DFT results

intermetallic AgNiIn2 (P3m1, #156) was studied in PET-OMAD-S (machine-learned potential), where its volume per atom equals 18.5 Å³ per atom.
La2Ir5PtCd (Cm) was studied in PBEsol, where its calculated band gap equals 0.00 eV.
AsGa2In2Sb3 (P4mm, #99) was studied in r2SCAN, where its average DOS within approximately ±0.2 eV of the Fermi level equals 0.564 states/eV per atom.
PdNiIn4 (P4/mmm) (on the lattice of PdAuIn4) was studied in WC, where its average DOS within approximately ±0.2 eV of the Fermi level equals 0.481 states/eV per atom.